Computed values

At the r2SCAN + T-matrix and Boltzmann transport level, a La(C) center in 4H-carborundum (4H, C(h) site, q = -1, La off-site after relaxation, no phonon-carrier scattering, n_def = 1e20 cm⁻³) (remark: this method missed its lab check on dopants that give free carriers) shows a mean phonon-defect scattering rate τ⁻¹ at 2 THz from the mass perturbation V_M alone of 2.0 ns⁻¹, a mean phonon-defect scattering rate τ⁻¹ at 3 THz from the mass perturbation V_M alone of 18 ns⁻¹, a mean phonon-defect scattering rate τ⁻¹ at 4 THz from the mass perturbation V_M alone of 170 ns⁻¹, a mean phonon-defect scattering rate τ⁻¹ at 6 THz from the mass perturbation V_M alone of 230 ns⁻¹, a mean phonon-defect scattering rate τ⁻¹ at 8 THz from the mass perturbation V_M alone of 72 ns⁻¹ and a mean phonon-defect scattering rate τ⁻¹ at 12 THz from the mass perturbation V_M alone of 77 ns⁻¹.